Computed values

| Compound | Space group | System | Method | Remark | Result |
|---|---|---|---|---|---|
| Ti5In2Sb | I4/mmm | (100) surface, 6.2 Å film | WC | - | density of states within about 0.2 eV of the Fermi energy 1.298 states/eV per atom |
| Ba2MgAu | R3m | (11-20) surface, 4.7 Å film | r²SCAN | doubtful | density of states within about 0.2 eV of the Fermi energy 0.857 states/eV per atom |
| Au2Cu3Al2 intermetallic | - | (001) slab, ≈13-Å-thick layer with the outermost Al substituted by In, indices in the ordered crystal's lattice basis | r²SCAN | - | density of states within about 0.2 eV of the Fermi energy 0.301 states/eV per atom |
| gold tin antimonide Au5Sn2Sb2 | C2/m, monoclinic | (010) face, film thickness 4.4 Å | r²SCAN | doubtful | density of states within about 0.2 eV of the Fermi energy 0.443 states/eV per atom |
| calcium iron carbide CaFeC | - | (100) slab, thickness: approx. 12 Å, indexing: ordered cell | v2-sregTM | - | density of states within about 0.2 eV of the Fermi energy 0.564 states/eV per atom |
| Sr5Ga2 | C2/c | (100) surface, 9.0 Å film | r²SCAN | - | density of states within about 0.2 eV of the Fermi energy 1.024 states/eV per atom |
| tantalum selenide Ta2Se | P4/nmm, tetragonal | 2D form, 3-layer-thick film | HSE06+D3(BJ) | - | density of states within about 0.2 eV of the Fermi energy 0.543 states/eV per atom |
| niobium iridium sulfide Nb2IrS6 | C2/m, monoclinic | 2D form, 1-layer-thick film | rev-vdW-DF2 | - | density of states within about 0.2 eV of the Fermi energy 0.159 states/eV per atom |
| TiV2 | I4/mmm | (110) surface, 10.7 Å film | r2SCAN+D3(BJ)-ATM | - | density of states within about 0.2 eV of the Fermi energy 1.512 states/eV per atom |
| barium molybdenum selenide BaMo3Se3 | P63/m, hexagonal | (0001) face, film thickness 11.2 Å | HSE | - | density of states within about 0.2 eV of the Fermi energy 0.299 states/eV per atom |
| V3Ni2 | I4/mmm | (110) surface, 5.3 Å film | BLYP | - | density of states within about 0.2 eV of the Fermi energy 1.335 states/eV per atom |
| barium copper silicide BaCu2Si | Pmmn, orthorhombic | (100) face, film thickness 6.2 Å | r²SCAN | - | density of states within about 0.2 eV of the Fermi energy 0.434 states/eV per atom |
| nickel hafnium arsenide NiHfAs2 | - | (001) slab, thickness: approx. 13 Å, indexing: ordered cell | GGA-PBEsol | - | density of states within about 0.2 eV of the Fermi energy 0.584 states/eV per atom |
| silver aluminum telluride Ag2AlTe3 | Cc, monoclinic | (010) face, film thickness 6.6 Å | DFT-LDA | - | density of states within about 0.2 eV of the Fermi energy 0.804 states/eV per atom |
| RuCo2Ni2 intermetallic | C2/m, monoclinic | (100) face, film thickness 3.6 Å | optPBE-vdW | - | density of states within about 0.2 eV of the Fermi energy 1.548 states/eV per atom; spin polarisation in the vicinity of the Fermi level -51.73 %; maximum atom-resolved spin moment 1.630 Bohr magnetons |
| HfNbAg intermetallic | P4/nmm, tetragonal | - | GGA-PBEsol | - | density of states within about 0.2 eV of the Fermi energy 0.780 states/eV per atom; arithmetic mean of the Voigt and Reuss shear moduli 59.16 GPa; Hill Young's modulus EH 156.2 GPa; C11 212.6 GPa; C12 105.7 GPa; C13 115.8 GPa |